We ran DFT-r2SCAN on Mg on Zn's site next to Si on Ga's site in InGaZnO4 in P2/m (Ga and Zn ordered in rows, charge +1, C1 symmetry, local vibrational mode: the 3rd highest of 4, mostly of atoms other than the defect's Si) (remark: its lab check passed, but had no case like this) and found that its harmonic wavenumber is 809 cm-1 and its harmonic frequency with the defect's ²⁸Si replaced by ³⁰Si is 807 cm-1.